Simulation summary

Task: estimate the r2SCAN ΔSCF on HSE06 geometries result for an O atom (bonded to 2 Hf at 2.06 to 2.59 Å and 2 Zr at 2.07 to 2.15 Å; 2.8 Å from the defect's centre; 2.9 Å into the orthorhombic Hf0.5Zr0.5O2 from the interface) at an O vacancy (charge +1; spin moment 1 μB; 4.5 Å into the orthorhombic Hf0.5Zr0.5O2 from the interface) in a stack of orthorhombic Hf0.5Zr0.5O2(100) on amorphous SiO2 (remark: atoms' shifts narrowly missed their lab check; one small model of the interface; the alloy is an ordered stand-in; the mean of any spin-split line).
Answer: ΔBE O 1s vs. the mean reference line in pristine orthorhombic Hf$_{0.5}$Zr$_{0.5}$O$_{2}$ 0.31 eV

Q: What does PBEsol ΔSCF on r2SCAN+rVV10 geometries give for a surface O atom (bonded to H and La, and to Al of the adsorbate; donating an H bond to O; 0.4 Å above the adsorbate-free surface's top heavy atom) beside the adsorbed product of the step O-H* + O-AlEt2* → (O)2AlEt* + C2H6 (earlier: AlEt3 monomer binds at O-H and loses Et as C2H6) on hydroxyl-terminated hexagonal La$_{2}$O$_{3}$(0001) with a surface OH density of 10.0 nm⁻² (adsorbate coverage of 0.83 per nm²) (remark: its lab check passed, but had no case like this; one of several forms of this termination; the surface is metastable, as it has a lower form; the substrate's O line converged slowly; the product may have lower forms; a little less sure, as it converged slowly)?
A: The O 1s CLS relative to the substrate component is 2.34 eV.

Task: estimate the HSE06 ΔSCF result for an O atom (bonded to 3 Zr at 2.05 to 2.11 Å; 2.3 Å from the defect's centre; 1.6 Å into the amorphous ZrO2 from the interface) at an O vacancy (charge -1; spin moment 1 μB; 1.9 Å into the amorphous ZrO2 from the interface) in a stack of ZrO$_{2}$ on Al$_{2}$O$_{3}$ (both amorphous) (remark: atoms' shifts narrowly missed their lab check; one small model of the interface; the mean of any spin-split line).
Answer: O 1s core-level shift with respect to the mean binding energy in the interior of a-ZrO$_{2}$ without the defect -0.03 eV

Q: What does HSE06 ΔSCF on r2SCAN geometries give for an O atom (neighbours Ga at 1.92 Å (which has 4 O), In at 2.19 Å (6 O), In at 2.21 Å (5 O), In at 2.43 Å (6 O); 2.69 Å from the defect) at an O vacancy (charge +2; the missing O was bonded to 3 In and 1 Zn; nearest metals In at 2.2 Å, Zn at 2.4 Å, In at 2.4 Å, In at 2.5 Å and Zn at 2.8 Å) in a-InGaZnO (In:Ga:Zn = 2:1:3) (remark: not checked against measurements; a learned potential made the glass; without the cell's charged background, about 0.2 eV higher per unit of positive charge)?
A: The ΔBE(O 1s) relative to the O mean in the defect-free film is 0.74 eV.

Q: What does PBEsol ΔSCF on r2SCAN+rVV10 geometries give for an O atom (bonded to W, and to Ti of the surface) of intact adsorbed WOCl4 on clean (100) surface of TiN (adsorbate coverage of 0.86 per nm²) (remark: not checked against measurements)?
A: The ΔBE(O 1s) vs. O bonded to W in WOCl$_{4}$(g) (adsorbate-free surface work function Φ added) is -5.64 eV.

Q: What does LAK ΔSCF on r2SCAN geometries give for an O atom (neighbours Ga at 1.98 Å (which has 5 O), In at 2.11 Å (6 O), In at 2.16 Å (6 O), In at 2.19 Å (6 O)) in a-InGaO (In:Ga = 2:1) (melt-quench model no. 5, without defects) (remark: not checked against measurements; a learned potential made the glass)?
A: The ΔBE(O 1s) relative to the O mean in the defect-free film is 0.09 eV.

Q: What does PBEsol ΔSCF on HSE06 geometries give for an O atom (bonded to 2 Si at 1.60 to 1.76 Å with an angle of 116°; 2.9 Å from the defect's centre; 0.4 Å into the amorphous SiO2 from the interface at the C face (000-1) of 4H-SiC) at a Si vacancy (charge -1; spin moment 1 μB; 1.4 Å into the 4H-SiC from the interface at the C face (000-1) of 4H-SiC) in a stack of SiO$_{2}$/4H-SiC stack with (0001) and (000-1) interfaces (remark: atoms' shifts narrowly missed their lab check; one small model of the interface; the mean of any spin-split line; atoms move off their sites)?
A: The O 1s binding energy shift with respect to the same atom without the defect is -1.82 eV.

Q: What does r2SCAN ΔSCF on r2SCAN+rVV10 geometries give for an O atom (in CH4AlO; bonded to H and Al, and to Hf of the surface; accepting an H bond from O, donating an H bond to O) of the adsorbed product of the step O-AlMe2* + H2O → O-AlMe(OH)* + CH4 (earlier: AlMe3 monomer binds at O-H and loses Me as CH4) on non-crystalline HfO$_{2}$ carrying 6.7 OH per nm² of surface (adsorbate coverage of 0.84 per nm²) (remark: not checked against measurements; one small patch, and a learned potential made the glass; the product may have lower forms)?
A: The O 1s core-level shift with respect to O bound to 2 H atoms in gaseous H$_{2}$O is -3.39 eV, the initial-state component of the O 1s binding energy shift with respect to O coordinated by 2 H atoms in gaseous H$_{2}$O is -0.30 eV and the screening contribution to the O 1s binding energy shift with respect to O bound to 2 H atoms in gaseous H$_{2}$O is -3.09 eV.